Computed values

[hybrid DFT (HSE06)] α-GaN, Mn–B defect pair (MnGa–BGa), charge +2, spin 1, about Cs symmetry, nucleus: Ga with 4 N at 1.93 to 2.03 Å, 3.19 Å from the atom with the most spin, mean of 2 alike (remark: the isotropic part lacks core polarization): smallest-magnitude principal value of the ⁶⁹Ga hyperfine tensor = 25.7 MHz, ⁶⁹Ga principal hyperfine coupling constant (second largest in magnitude) = 26.0 MHz, gallium-69 hyperfine parameter along the principal axis of strongest coupling = 31.6 MHz